Computed values

Task: estimate the r²SCAN shifted to the HSE06 gap result for Lu₂Si₂O₇ (space group P2₁/c, no. 14).
Answer: real part of the refractive index at 589 nm with the electric field 9° off the a axis 1.73, RI at 589 nm (close to the ab-plane normal) 1.77 and RI at 589 nm (along b) 1.77
As measured, Lu2Si2O7 (C2/m) has a refractive index of 1.74 (Ce-doped).

Q: What does r²SCAN+rVV10 give for C32H28Br2CuN4 (space group P-1)?
A: The enthalpy of formation is 0.0 eV atom⁻¹.